rhombohedral Al<sub>4</sub>C<sub>3</sub>, substitutional W impurity at the Al site (W<sub>Al</sub>) (4-fold site), 1 in 28; r²SCAN+D3(BJ); calculated maximum gap around the Fermi energy: 1.240 eV; calculated E<sub>LUMO</sub> − E<sub>HOMO</sub>: 0.000 eV [measured: undoped Al4C3 (R-3m): band gap = 3.0 eV (approximate value)]
Na2Pd3O4 [Immm], Fe substituting for Pd (site 2 of 2), 1 in 12; HSE06 (remark: doubtful: the run may have ended in a false, metastable or unconverged electronic or spin state); calculated maximum gap around the Fermi energy: 1.799 eV; calculated E<sub>LUMO</sub> − E<sub>HOMO</sub>: 1.799 eV; cell spin magnetic moment: 2 μ_B; maximum atom-resolved spin moment: 1.917 μ_B
ScAuO3 [Cmmm]; r²SCAN0; calculated maximum gap around the Fermi energy: 3.145 eV; calculated E<sub>LUMO</sub> − E<sub>HOMO</sub>: 3.145 eV
hexagonal InGaO<sub>3</sub> [P6<sub>3</sub>/mmc], substitutional Al impurity at the Ga site (Al<sub>Ga</sub>), 7.14% Al; HSE06; calculated maximum gap around the Fermi energy: 3.350 eV; calculated E<sub>LUMO</sub> − E<sub>HOMO</sub>: 3.350 eV [measured: undoped InGaO3 (β-Ga2O3 type, C2/m): band gap = 3.3 eV (approximate)]